First-principles data

formula; space group; theory; remark; ΔH_mix relative to MgCuInTe₃ (Cm) and MgCuInS₃ (Cm) [meV atom⁻¹]
monoclinic MgCuInTe₂S; Cm; optPBE-vdW; doubtful: it includes the strain energy of another functional's geometry; 36.40